First-principles data

compound & space group & theory & result \\
\hline
trigonal SnIn2GeTe6 & P31m & r²SCAN+D3(BJ) & highest zone-centre vibration of the computed cell 251.8 cm⁻¹; energy of mixing from InGeTe3 and InSnTe3 in the P-31m structure 2.794 meV/atom \\
monoclinic ZnHg2CdTeS3 & Cm & r2SCAN & highest zone-centre vibration of the computed cell 285.0 cm⁻¹; energy of mixing from CdHg2ZnTe4 and CdHg2ZnS4 in the Cm structure 59.91 meV/atom \\
rhombohedral Ga2In2As3P & R3m & r2SCAN & highest zone-centre vibration of the computed cell 369.8 cm⁻¹; energy of mixing from InGaP2 and InGaAs2 in the R-3m structure 1.064 meV/atom \\
monoclinic AsTeCl & C2/m & PET-OMat-S+D3(BJ) (machine-learned potential) & highest zone-centre vibration of the computed cell 240.2 cm⁻¹ \\
orthorhombic GeCl2 & Pnma & HSE06+D3 & highest zone-centre vibration of the computed cell 456.8 cm⁻¹ \\
monoclinic ZnCu2SiSeSTe2 & Cm & PET-MAD-S 1.6+D3(BJ) (machine-learned potential) & highest zone-centre vibration of the computed cell 418.2 cm⁻¹; energy of mixing from Cu2ZnSiS2Te2 and Cu2ZnSiSe2Te2 in the Fmm2 structure -1.114 meV/atom \\
cubic Mg3BeTe4 & P-43m & PBEsol & highest zone-centre vibration of the computed cell 409.7 cm⁻¹ \\
tetragonal RbCsGeBr2Cl2 & I4mm & PET-MAD-S 1.6 (machine-learned potential) & highest zone-centre vibration of the computed cell 201.6 cm⁻¹ \\